First-principles data

Task: estimate the DFT (PBE) result for Fe3Ir2Co3Ga2 (P4mm).
Answer: net spin moment 1.41 μB per atom

Q: What does PET-OMat-S+D3(BJ) (machine-learned potential) give for ordered CoGe0.25Si0.75 (R3) (+3% biaxial strain in the (10-10) plane, other dimensions held)?
A: The E_strained − E_unstrained is 28.65 meV atom⁻¹ and the ⟨σ∥⟩ (tension positive) is 12.91 GPa.

Q: What does DFT (PBEsol) give for HfV (R-3m)?
A: The formation enthalpy is 0.39 eV atom⁻¹.

Q: What does DFT (PBE) give for CsBiO2 (C2/c) (remark: without LO-TO splitting)?
A: The highest phonon wavenumber at q = 0 (without LO–TO splitting) is 536 1/cm.

When unstrained LaAlO3 (perovskite, R-3c) is measured, the band gap is 5.6 eV.
Task: estimate the GW (G0W0 from PBE) result for cubic LaAlO3 (Pm-3m) (+0.8% biaxial strain in the (001) plane).
Answer: computed energy band gap 4.67 eV

Task: estimate the r2SCAN meta-GGA result for NiFe9 (P-6m2).
Answer: density ρ 7.845 g/cc, mean NN distance 2.517 Å, lattice constant a 2.517 Å, unit-cell edge length c 21.65 Å and mean distance d_avg of the 12 nearest atoms from the Fe site 2.567 Å

Q: What does LDA (VWN) give for LaYCo4P4 (C2/m) (no spin)?
A: The DOS within ~0.2 eV of EF is 1.218 states/eV per atom.

Q: What does DFT (PBE) give for TiPtSiGe (Pmn2_1)?
A: The computed energy band gap is 0.00 eV.

Task: estimate the MACE-MPA-0 (machine-learned potential) result for CaCdPt5Zn5 (P3m1) (remark: without LO-TO splitting).
Answer: highest phonon wavenumber at q = 0 (without LO–TO splitting) 257 1/cm

Q: What does GFN1-xTB (tight binding) give for Ga5InP6 (P3m1)?
A: The G_VRH is 35.06 GPa, the aggregate Young's modulus Y (VRH) is 90.32 GPa, the C11 is 120.4 GPa, the C12 is 49.95 GPa, the C13 is 40.02 GPa and the C33 is 138.2 GPa.

Q: What does DFT-LDA give for NaAgBr2 (P4/mmm) (remark: doubtful: it includes the strain energy of another functional's geometry)?
A: The formation enthalpy is -1.12 eV atom⁻¹.

Q: What does SCAN give for Ba3Al3SiGe2 (R32) (+4.5% biaxial strain in the (0001) plane)?
A: The DOS within ~0.2 eV of EF is 0.546 states/eV per atom.

Task: estimate the DFT (PBEsol) result for a sheet of H2MnO2 (remark: without LO-TO splitting).
Answer: highest phonon wavenumber at q = 0 (without LO–TO splitting) 3731 1/cm

Q: What does PBE0@PBE give for MgPbAl4O8 (F-43m)?
A: The computed direct band gap is 4.730 eV.

Q: What does PET-OMat-S (machine-learned potential) give for ordered Ba0.5Sr0.5In2Bi2 (P-3m1)?
A: The formation enthalpy is -0.34 eV atom⁻¹.

Q: What does rev-vdW-DF2 give for ordered Mo0.75W0.25Te2 (Imm2)?
A: The formation enthalpy is -0.21 eV atom⁻¹.

Q: What does DFT-LDA give for CdSiCS (P3m1)?
A: The DOS within ~0.2 eV of EF is 0.421 states/eV per atom and the mean Fermi velocity ⟨vF⟩ is 3.129 10⁵ m/s.

Task: estimate the MACE-MPA-0+D3(BJ) (machine-learned potential) result for TaNbSb2 (Imm2).
Answer: bulk modulus B0 163 GPa

Q: What does DFT (PBEsol) give for Zr2N2O (I4/mmm)?
A: The V/N is 17.6 Å³/atom.

Task: estimate the DFT (PBE) result for Rb2V2Zn5Sb2 (Cmcm).
Answer: formation enthalpy 0.19 eV atom⁻¹

Q: What does DFT-LDA give for a sheet of NbSe2 (+2.4% biaxial strain in its plane)?
A: The softest optical mode frequency at q = 0 (negative if unstable) is 125.5 1/cm.

Q: What does DFT (PBEsol) give for InScO3 (Pm-3m)?
A: The formation enthalpy is -1.82 eV atom⁻¹.

Task: estimate the MACE-MPA-0 (machine-learned potential) result for CdSnO3 (R32).
Answer: V/N 13.4 Å³/atom

Task: estimate the MACE-MPA-0+D3(BJ) (machine-learned potential) result for W2Mo2S3Se5 (P3m1) (-2% biaxial strain in the (0001) plane).
Answer: V/N 19.0 Å³/atom